Simulation summary

r2SCAN meta-GGA run on TlBi4F13 in I-4 finished: Vzz at the Tl nucleus = -11.6 ×10²¹ V/m², electric field gradient asymmetry η at the thallium nucleus = 0.00, Vzz at the Bi nucleus = -28.9 ×10²¹ V/m², electric field gradient asymmetry η at the bismuth nucleus = 0.33, magnitude of e²qQ/h at the Bi site = 295 MHz, highest Bi NQR frequency = 48.7 MHz
r2SCAN+rVV10 run on rhombohedral InSbTe₂ in R3̄m, No. 166 finished: calculated band gap including spin-orbit coupling = 0.00 eV
r2SCAN shifted to the HSE06 gap run on rhombohedral ZnAg₃Na₃Cl₈ in R3̄m, No. 166 finished: refractive index perpendicular to the c axis at 589 nm = 1.81, index of refraction along c at a wavelength of 589 nm = 1.78
r2SCAN+rVV10 run on triclinic C₁₃H₁₅NO₃ in P1̄, No. 2 finished: electron effective mass at 22° from the normal to the ac plane = 22 m₀, electron effective mass in a direction tilted 4 degrees from the c axis = 40 m₀
r2SCAN+rVV10 shifted to the HSE06 gap run on monoclinic C₃₈H₃₂As₂ in C2, No. 5 finished: refractive index along the b axis at 589 nm = 1.83, refractive index (589 nm, nearly ⊥ ab plane) = 1.83, refractive index for 589 nm light polarised at an angle of 10° to the a-axis = 1.92
r2SCAN+rVV10 run on CeHg3Se2F6 in C2/m finished: calculated direct band gap with SOC = 1.47 eV
r2SCAN meta-GGA run on hexagonal In₃Rh₂Y₃ in P6̄2m, No. 189 finished: magnitude of e²qQ/h at the In site = 191 MHz, highest In NQR frequency = 30.5 MHz
r2SCAN meta-GGA run on orthorhombic Cu₂Si in Cmcm, No. 63 finished: mean atomic volume = 11.9 Å3/atom
r2SCAN meta-GGA run on Sr2ZrPt7Ge3 in I-4m2 finished: occupation n_4p per Ge atom = 3.1, occupied Ge 4p band center relative to the Fermi level = -3.67 eV
r2SCAN+U+rVV10 run on triclinic V₂CsI₈ in P1̄, No. 2 finished: magnitude of ms(V) with SOC = 1.74 Bohr magnetons, net spin moment μS from a spin-orbit calculation = 3.09 μB per formula unit
r2SCAN meta-GGA run on rhombohedral Hf₄ScN₅ in R3̄m, No. 166 finished: density of states at the Fermi level = 0.28 per eV per atom
r2SCAN meta-GGA run on YRu2RhC in P4/mmm finished: C11 = 428 GPa, C12 = 129 GPa, C13 = 130 GPa, C33 = 399 GPa, C44 = 110 GPa, C66 = 118 GPa
r2SCAN meta-GGA run on tetragonal AuPt₃Y₂Ge₄ in P4̄m2, No. 115 finished: 4d-projected local density of states at the Fermi level per eV per yttrium atom = 0.63, 5d-projected local density of states at the Fermi level per eV per platinum atom = 0.29, 5d-projected local density of states at the Fermi level per eV per gold atom = 0.13, 4s-projected local density of states at the Fermi level per eV per germanium atom = 0.10, 4p-projected local density of states at the Fermi level per eV per germanium atom = 0.31
r2SCAN meta-GGA run on monoclinic Ag₅Cu in C2/m, No. 12 finished: color coordinate L* = 95, CIE 1976 a* coordinate = 1, color parameter b* = 14, CIELAB chroma C* = 14
r2SCAN+rVV10 run on monoclinic TaTi₂Se₆ in C2/m, No. 12 finished: incompressibility = 38 GPa
r2SCAN meta-GGA run on orthorhombic IrNi₅Hf₂ in Pbam, No. 55 finished: average net Bader charge per Hf atom = 1.66 e, average net Bader charge per Ni atom = -0.43 e, average net Bader charge per Ir atom = -1.18 e